At the PBEsol level, the (100) surface of GaCo3 (space group I4/mmm) (7.2 Å slab) shows a surface energy σ of 2.41 J/m2.

According to r2SCAN, ordered CdS0.6Se0.4 (space group C2) has a unit-cell parameter a of 13.36 Å, a length of lattice vector b of 5.980 Å and a c lattice constant of 9.450 Å.

At the HSE06 level, Na substituting for Zn in Cu2ZnSnS4 (space group I-42m) (1 in 4) (remark: doubtful: it includes the strain energy of another functional's geometry) shows an energy of substitution of 0.93 eV.

According to PBEsol, the (101) surface of Al4Cu2Fe (space group I4/mmm) (3.8 Å slab) has a density of states within about 0.2 eV of the Fermi energy of 0.552 states/eV per atom.

According to HSE06, the (100) surface of HfGeO4 (space group P-421m) (4.6 Å slab) has a computed minimum direct band gap of 4.579 eV.

At the r2SCAN level, V2NbTaO6 (space group R3) shows a density of states within about 0.4 eV of the Fermi energy of 0.279 states/eV per atom, an electron spin polarization in an energy window around EF of -48.56 % and a largest single-site spin moment (m_max) of 2.040 μ_B.

At the r2SCAN+rVV10 level, a neutral Ca-site vacancy in Rh2YCa (space group P4/mmm) (32 atoms/cell) shows a density of states within about 0.4 eV of the Fermi energy of 0.452 states/eV per atom.

At the r2SCAN+rVV10 level, a neutral In-site vacancy (site 3 of 6) in In3PAs2 (space group P3m1) (48 atoms/cell) (remark: doubtful: the moment doesn't fit the electron count, so bands are partly filled on this k-mesh) shows a net spin magnetisation per cell of 0.556 μ_B and a largest single-site spin moment (m_max) of 0.121 μ_B.

According to HSE06, the (0001) surface of In3Ag3Mg (space group R-3) (11.1 Å slab) has a work function Φ of 4.13 eV.

According to PBEsol, Mo13Ti3 (space group Amm2) has a density of states within about 0.4 eV of the Fermi energy of 0.613 states/eV per atom.

According to WC, an Au-on-Cu substitution in CuAg3 (space group P4/nmm) (dopant: Au, 12.5%) has a density of states within about 0.4 eV of the Fermi energy of 0.292 states/eV per atom.

At the LDA level, TaNbCrRu (space group P4mm) shows a density of states within about 0.2 eV of the Fermi energy of 0.446 states/eV per atom and a mean carrier speed at the Fermi energy of 3.596 10⁵ m/s.

At the r2SCAN+SOC level, Pd substituting for Pt (next to 3 Ge, 5 Pt and 2 Si) in Pt6Ge3Si (space group C2/m) (1 in 18) shows a density of states within about 0.4 eV of the Fermi energy of 0.342 states/eV per atom.

According to PBEsol, BaFe2Al9 (space group P6/mmm) has a density of states within about 0.4 eV of the Fermi energy of 0.588 states/eV per atom.

According to r2SCAN+rVV10, a sheet of Ni2SnTe2 (space group P63/mmc) (3 layers) has a work function Φ of 5.07 eV.

According to PBEsol, the (11-20) surface of In2Al3P5 (space group R3m) (6.0 Å film) has a surface energy σ of 0.86 J/m2.